## rhombohedral calcium cadmium fluoride CaCdF4 (space group R-3m), on the lattice of PbCdF4
DFT (PBE) results
total (electronic + ionic) dielectric constant: 19

## cubic HfSiO4 (space group F-43m)
DFT-LDA results
total (electronic + ionic) dielectric constant: 4
measured: HfSiO4 (amorphous): static permittivity 15